[DFT (r2SCAN)] IrRhAl4 in C2/m, #12: electronic density of states near the Fermi level (within about 0.2 eV) = 0.197 states/eV per atom, directionally averaged bare plasma frequency = 4.608 eV, ρ × λ (directional average) = 18.87 10⁻¹⁶ Ω m²
[LAK] Sn2Ge3C in P3m1, #156, +2.4% biaxial strain in the (10-10) plane: electronic density of states near the Fermi level (within about 0.2 eV) = 0.092 states/eV per atom